Computed values

r2SCAN+D3(BJ) run on rhombohedral Sb4S3SeTe2 (No. 160), I_{S} center (site 2 of 3), 16.7% I substitution finished: calculated gap between filled and empty levels = 0.000 eV
HSE06 run on orthorhombic Sn2Pb4S3Se3 (No. 25), Va_{S}× center (site 1 of 3), supercell of 24 atoms (remark: doubtful: the k-mesh, or the interpolation on it, may be too coarse) finished: calculated gap between filled and empty levels = 0.106 eV
DSH run on rhombohedral MgB2GeO6 (No. 148), Va_{B}× center, supercell of 40 atoms finished: calculated gap between filled and empty levels = 5.560 eV, net spin moment of the cell = 3 μB, largest spin moment on one atom = 0.845 μB
LDA run on orthorhombic Pb4Se3Te (No. 65), S_{Te} center, 1/4 substitution finished: calculated gap between filled and empty levels = 0.000 eV
B1WC run on tetragonal Ba8AgAs5 (barium silver arsenide) (No. 82), Ge_{As} center (site 1 of 2), 5% Ge substitution finished: calculated gap between filled and empty levels = 0.883 eV, net spin moment of the cell = 1 μB
PBEsol run on monoclinic Hg2MgSTe2 (No. 8) finished: calculated gap between filled and empty levels = 0.054 eV
PBEsol run on AgGa2AsSe2 (I-4m2), Ge substituting for Ga, 1 in 10 finished: calculated gap between filled and empty levels = 0.000 eV
HSE06+D3(BJ) run on trigonal Ga4TeS3 (No. 156), Bi_{Te} center, 1/4 substitution finished: calculated gap between filled and empty levels = 0.000 eV
HSEsol run on SiGe5N8 (Pm), neutral Ge vacancy (site 3 of 5), 28-atom cell finished: calculated gap between filled and empty levels = 1.337 eV, net spin moment of the cell = 4 μB, largest spin moment on one atom = 0.625 μB
LDA run on Ca4Al6O13 (I-43m), P substituting for O (3-fold site), 1 in 26 finished: calculated gap between filled and empty levels = 0.835 eV
LDA run on Pb4S3Se (Cmmm), Sn substituting for Pb (next to 5 S and 1 Se), 1 in 16 finished: calculated gap between filled and empty levels = 0.000 eV
optPBE-vdW run on monoclinic In5GaSb6 (indium gallium antimonide) (No. 3) finished: calculated gap between filled and empty levels = 0.000 eV
r2SCAN+D3(BJ)-ATM run on tetragonal HgGeSb2 (No. 122), Al_{Ge} center, 1/10 substitution finished: calculated gap between filled and empty levels = 0.000 eV
HSE06+D3(BJ) run on monoclinic Pt3HfS2Se6 (No. 8), Va_{Se}× center (site 4 of 6), supercell of 24 atoms finished: calculated gap between filled and empty levels = 0.171 eV
PBEsol run on orthorhombic YMoB4 (yttrium molybdenum boride) (No. 55), In_{B} center (site 3 of 4), 1/32 substitution finished: calculated gap between filled and empty levels = 0.000 eV
WC run on In2Ga2PAs3 (P1) finished: calculated gap between filled and empty levels = 0.043 eV
PBEsol run on chalcopyrite GaCuSe2, Au_{Cu} center, 1/10 substitution finished: calculated gap between filled and empty levels = 0.036 eV
vdW-DF2 run on orthorhombic RbKZnGe (rubidium potassium zinc germanide) (No. 38), Pb_{K} center, 1/8 substitution finished: calculated gap between filled and empty levels = 0.000 eV
r2SCAN run on WMn2Si (P4/mmm) finished: calculated gap between filled and empty levels = 0.000 eV
r2SCAN+D3(BJ) run on monoclinic Al2In3NP4 (No. 8), In_{i}× center, supercell of 30 atoms finished: calculated gap between filled and empty levels = 0.159 eV
r2SCAN run on orthorhombic CeIrSb (cerium iridium antimonide) (No. 62) finished: calculated gap between filled and empty levels = 0.000 eV
r2SCAN run on tetragonal In7FeP8 (indium iron phosphide) (No. 115), distant dopant pair finished: calculated gap between filled and empty levels = 0.174 eV
HSE06 run on monoclinic Ga3In5As3Sb5 (No. 8), Si_{As} center (site 1 of 3), 1/6 substitution finished: calculated gap between filled and empty levels = 0.000 eV
HSE06 run on tetragonal Ag6SiSO8 (No. 141) finished: calculated gap between filled and empty levels = 0.989 eV
HSE06 run on monoclinic GaIn6NAs6 (No. 8), In_{As}× center (site 3 of 6), supercell of 42 atoms (remark: doubtful: the moment doesn't fit the electron count, so bands are partly filled on this k-mesh) finished: calculated gap between filled and empty levels = 0.000 eV, net spin moment of the cell = 1.5 μB, largest spin moment on one atom = 0.194 μB
HSE06 run on melilite-type FeBa2Ge2O7 finished: calculated gap between filled and empty levels = 2.195 eV, largest spin moment on one atom = 3.482 μB
PBEsol run on In2Ga2P3As (Pm), neutral Ga-on-As antisite (next to 3 Ga and 1 In), 32-atom cell finished: calculated gap between filled and empty levels = 0.000 eV
WC run on tetragonal Sr3TiO5 (strontium titanium oxide) (No. 140), Rb_{Sr} center (10-fold site), 1/12 substitution finished: calculated gap between filled and empty levels = 0.000 eV
mBEEF run on monoclinic In8P2SnAs5 (No. 3), middle impurity pair finished: calculated gap between filled and empty levels = 0.000 eV
DD-r2SCANH run on orthorhombic MgSiN2 (Pna21), Au substituting for Si, 12.5% Au finished: calculated gap between filled and empty levels = 2.540 eV, net spin moment of the cell = 3 μB, largest spin moment on one atom = 0.723 μB
PBEsol run on orthorhombic Ba3PtAs4 (barium platinum arsenide) (No. 71) (remark: doubtful: it relaxed to a cell whose proportions differ from the given one's by over 8%) finished: calculated gap between filled and empty levels = 0.000 eV
HSE06 run on trigonal Zn4STe3 (No. 156), Sb_{Te} center (site 2 of 3), 1/12 substitution finished: calculated gap between filled and empty levels = 0.000 eV